Simulation summary

Task: estimate the scalar-relativistic ωB97M-V result for an isolated neutral H–Cl atom pair (head-on approach along the lowest potential curve found, at the stated c.m. energy) (remark: not checked against measurements).
Answer: minimum interatomic separation R_min in a collision at 1 eV 0.883 angstrom, minimum interatomic separation R_min in a collision at 3 eV 0.842 angstrom, minimum interatomic separation R_min in a collision at 10 eV 0.745 angstrom, minimum interatomic separation R_min in a collision at 30 eV 0.605 angstrom, minimum interatomic separation R_min in a collision at 100 eV 0.4148 angstrom and minimum interatomic separation R_min in a collision at 300 eV 0.2433 angstrom

Q: What does LAK give for LuNiC₂ in #38 (r2SCAN-relaxed structure, a < b < c) (remark: the lattice has imaginary phonons at 295 K in one or more functionals)?
A: The ballistic-limit conductance per cross-sectional area, current crossing the (001) plane is 0.155 ×10¹⁵ S/m², the ballistic-limit conductance per cross-sectional area, current crossing the (100) plane is 0.585 ×10¹⁵ S/m², the ballistic-limit conductance per cross-sectional area, current crossing the (010) plane is 0.265 ×10¹⁵ S/m², the ballistic-limit conductance per cross-sectional area, current crossing the (110) plane is 0.469 ×10¹⁵ S/m², the ballistic-limit conductance per cross-sectional area, current crossing the (101) plane is 0.510 ×10¹⁵ S/m² and the ballistic-limit conductance per cross-sectional area, current crossing the (011) plane is 0.230 ×10¹⁵ S/m².

Q: What does r²SCAN with semicore states give for an O atom (bonded to 1 In, 1 Ga and 1 Zn at 1.82 to 2.15 Å) in reduced-density amorphous InGaZnO₄ (ρ = 5.53 g cm⁻³) (sample 1, generated by quenching, no defect introduced) (remark: such values missed their lab check; a learned potential made the glass)?
A: The oxygen-17 quadrupolar coupling C_Q is 5.11 MHz.

Q: What does optB88-vdW//rev-vdW-DF2 give for C2H4 adsorbed on Si-terminated CoSi2(111) (remark: the same calculation in rev-vdW-DF2 missed its lab check)?
A: The binding energy to the surface (negative if bound) is -0.63 eV and the formation energy relative to CH₄(g) and H₂(g) is 1.69 eV.

Task: estimate the LAK + Landauer transport result for Si at the (11-22)[1-100] symmetric tilt grain boundary in hcp Ru (substituting for Ru, 4.23 solute atoms per nm²) (remark: the same calculation in r2SCAN missed its lab check on pure metals' clean boundaries; may not be converged).
Answer: RA_doped − RA_clean 0.343 fΩ m², resistance-area product 0.736 fΩ m², mean electron reflectivity 55.4 % and conductance per area from the Landauer formula 0.7519 ×10¹⁵ S/m²

Task: estimate the DFT-r2SCAN result for oxygen vacancy (V_O) in amorphous indium gallium zinc oxide with In:Ga:Zn = 2:3:1 (structure 7, 174 atoms per cell) (remark: a learned potential made the glass; not checked against measurements; a lower path may be missing).
Answer: minimax barrier for long-range diffusion starting at the lowest-energy site, charge state +2 1.58 eV

Q: What does r²SCAN + Boltzmann transport with a constant mean free path give for Ca₅Au₂ in #15 (r2SCAN-optimized geometry with lattice parameters b < c < a) (remark: this method missed its lab check; the mean Hall coefficient's sign depends on the scattering that is assumed; the bands' parts of the mean Hall coefficient nearly cancel, so unequal scattering could change even its sign)?
A: The directional mean of the ordinary Hall coefficient for ωcτ ≪ 1 at 295 K (RH < 0 for electrons) is 0.003 ×10⁻¹⁰ m³/C.

Q: What does PBE0-D3(BJ)//ωB97X-D3(BJ) give for the gas-phase dissociation HtBu-amd → (CH3)2CNHC(CH3)NC(CH3)3 + CH3 (parent molecule: N,N'-di-tert-butylacetamidine) (remark: not checked against measurements)?
A: The bond dissociation energy D_0 is 3.32 eV.

Q: What does rev-vdW-DF2 give for the elementary step Rh(CH₂CHCH₂)(CO)₂* → Rh(CO)₂* + CH₂CHCH₂* on RhAl(110) with mixed Al/Rh termination (remark: this method missed its lab check)?
A: The barrier height from the adsorbed reactant to the transition state is 0.53 eV and the transition-state energy relative to the gas-phase reactant is -2.42 eV.

Task: estimate the r²SCAN-D4//ωB97X-D3(BJ) result for the gas-phase abstraction Al(CH3CH(CH3)O)(CH3)2 + CH3 → Al(CH3CH(CH3)O)(CH2)(CH3) + CH4 (remark: the same calculation in ωB97M-V missed its lab check on activation energies).
Answer: activation enthalpy ΔH‡ at 298 K for the doublet pathway from isolated reactants 32.0 kJ mol⁻¹

Task: estimate the PBE0-D3(BJ)/SMD//B3LYP-D4 with no outer waters result for the reaction of [Ni(H₂O)₆]²⁺ with C₃H₃N₂⁻ in water to give [Ni(C₃H₄N₂)(OH)(H₂O)₄]⁺ and H₂O (ligand, in any protonation state: imidazole) (remark: the same calculation in ωB97M-V/SMD missed its lab check; the method's mean absolute error on like measurements is 8.8 log units).
Answer: log10 of the association constant at 25 °C 11.3

Task: estimate the r²SCAN-D4/SMD//B3LYP-D4 with no outer waters result for the aqueous conversion of [Zr(C3H6NO2)(OH)3(H2O)] (distorted octahedral, singlet, ligand bound by 1 amine N and 1 carboxyl O) to [Zr(C3H6NO2)(OH)3(H2O)2] (pentagonal bipyramidal, singlet, ligand bound by 1 amine N and 1 carboxyl O) (balanced by liquid water; ligand, in any protonation state: L-alaninate) (remark: not checked against measurements).
Answer: ΔG° at 25 °C 22.2 kJ mol⁻¹

Q: What does PBEsol (partly with r²SCAN force constants) + T-matrix give for a substitutional vanadium impurity at the carbon site in 3C-SiC (charge state +3, V relaxed off-center, resembling an interstitial–vacancy pair) (remark: not checked against measurements; the defect's scattering is probably a little low; a weak resonance can come from the cell's size)?
A: The resonant frequency of phonon–defect scattering is 4.0 THz.

Task: estimate the ωB97M-V/SMD//B3LYP-D4 result for the breaking of the Si–N bond of Si(OH)₂-NH by a water molecule with the aid of H₃PO₄ in aqueous medium (silicon nitride modeled as the ring cluster Si(OH)₂NH(SiH₂NH)) (3 additional explicit H₂O, etchant at 1 mol L⁻¹, associative reaction path) (remark: this method missed its lab check; ωB97M-V's Si-N barriers are far below those from measured etch rates).
Answer: in vacuo electronic energy contribution to the free energy of activation at 25 °C -70.2 kJ mol⁻¹, continuum solvation correction ΔΔG_solv to the free-energy barrier at 25 °C 21.1 kJ mol⁻¹, zero-point correction to the Gibbs free energy barrier at 25 °C 10.7 kJ mol⁻¹, ΔH_therm contribution to ΔG‡(25 °C) -0.8 kJ mol⁻¹ and activation entropy term −TΔS‡ at 25 °C 54.7 kJ mol⁻¹

Task: estimate the rev-vdW-DF2 result for the sublimation Cu3(C5ClF6N2)3(s) → Cu3(C5ClF6N2)3(g) (C5ClF6N2 has SMILES FC(F)(F)c1n[n-]c(C(F)(F)F)c1Cl) (molecular crystal, P-1, Z = 2 (primitive cell), ordered model of the disordered structure) (remark: this method missed its lab check on differences between like compounds; this functional's sublimation energies depend on the pseudopotentials).
Answer: magnitude of the static lattice energy (vibrations neglected) 170.9 kJ mol⁻¹, enthalpy of sublimation at 298 K, estimated as the static sublimation energy minus 2RT 165.9 kJ mol⁻¹, cohesive energy of the crystal relative to unrelaxed molecules 175.7 kJ mol⁻¹ and negative of the monomer deformation energy in the crystal (−E_def) -4.8 kJ mol⁻¹

Task: estimate the DFT-PBEsol result for ScAlGe in Cmcm (r2SCAN structure, axes a < c < b).
Answer: Fermi velocity averaged over the Fermi surface 6.09 ×10⁵ m/s

Task: estimate the RPBE + transition-state theory with r²SCAN vibrations result for V_Si on the Si/Ti-terminated (001) surface of FeB-type TiSi (most stable bulk-truncated termination) (remark: the same calculation in r2SCAN missed its lab check on pure metals' adatoms; uses lower magnetic states in which it wasn't relaxed; this ideal face wouldn't be stable in equilibrium).
Answer: log₁₀(D⊥ / cm² s⁻¹) of the defect at 300 °C, perpendicular to [010] -21.0, log10 of the surface mass-transport diffusivity δD (cm³/s) at 100 °C across [010], stoichiometric crystal -58.2, log10 of the surface mass-transport diffusivity δD (cm³/s) at 300 °C across [010], stoichiometric crystal -40.3 and log10 of the surface mass-transport diffusivity δD (cm³/s) at 400 °C across [010], stoichiometric crystal -35.4

Q: What does scalar-relativistic r²SCAN give for an isolated neutral In–Hf atom pair (for the lowest-energy unrestricted determinant found) (remark: spin-contaminated, so the true ground state's may differ)?
A: The net number of unpaired electrons at 2 Å is 1, the net number of unpaired electrons at 2.2 Å is 1, the net number of unpaired electrons at 2.4 Å is 3 and the net number of unpaired electrons at 2.6 Å is 3.

Q: What does HSE06 on r²SCAN geometries give for an O atom (bonded to 1 In and 2 Ga; 3.38 Å from the defect) at interstitial H (charge -1; as H on metal; nearest metals Ga at 1.6 Å, Ga at 2.2 Å, Ga at 3.2 Å, Ga at 3.3 Å and In at 3.4 Å) in a-In–Ga–Zn–O with cation ratio In:Ga:Zn = 1:4:1 (remark: such values missed their lab check; a learned potential made the glass; usually not the lowest form at this charge; includes a lasting rearrangement of the glass)?
A: The oxygen-17 quadrupolar coupling C_Q is 5.70 MHz.

Task: estimate the LDA on r²SCAN+rVV10 geometries result for the 180° domain boundary on (10-10) in wurtzite InN (zigzag IDB*, -2% biaxial strain in the c-plane) (remark: not checked against measurements; one structure has almost no gap).
Answer: wall energy 254.1 mJ/m² and Peierls barrier of the domain wall per unit area 477.0 mJ/m²

Task: estimate the ωB97M-V//PBE0-D3(BJ) result for the gas-phase reaction Ti(NEt2)(OMe)3 → Ti(OMe)3 + NEt2 (remark: not checked against measurements; unsure, as CCSD(T) disagrees).
Answer: bond dissociation enthalpy, ΔH_298 273.5 kJ mol⁻¹, reaction Gibbs free energy at 298 K and 1 bar 208 kJ mol⁻¹, reaction Gibbs free energy at 500 K and 1 bar 162 kJ mol⁻¹ and reaction Gibbs free energy at 700 K and 1 bar 116 kJ mol⁻¹

Q: What does r²SCAN+rVV10 give for non-polar orthorhombic (Pbcn) HfO2 with Fe on 18.8% of the cation sites and compensating vacancies on 4.69% of the O sites (stress-free, one quasi-random Hf26Fe6O61 cell)?
A: The volume per cation is 35.73 Å³ and the total magnetization of the cell, spin only, initialized ferromagnetically is 30 Bohr magnetons.

Task: estimate the r²SCAN+rVV10 on rescaled r²SCAN geometries result for the oxygen interstitial (Oᵢ) in TiSi₂ in #70 (p(H₂O) = p(H₂) = 1 bar, assuming no compound formation) (remark: not checked against measurements).
Answer: base-10 logarithm of the solid solubility of oxygen at 100 °C in atoms per matrix atom -17.8, base-10 logarithm of the solid solubility of oxygen at 400 °C in atoms per matrix atom -10.7 and base-10 logarithm of the solid solubility of oxygen at 800 °C in atoms per matrix atom -7.3

Q: What does DFT-r2SCAN give for a vacancy of Si next to interstitial H in diamond cubic Si in Fd-3m (charge 0, Cs symmetry, atom: the defect's H, with 1 Si as neighbours)?
A: The single-atom spring constant k_max along the stiffest direction with all other atoms clamped is 16.7 eV/Å², the on-site IFC (intermediate axis, other atoms fixed) is 1.26 eV/Å², the lowest eigenvalue of the single-atom Hessian (all other atoms frozen) is 1.14 eV/Å² and the harmonic ZPE(H) − ZPE(D) is 58 meV.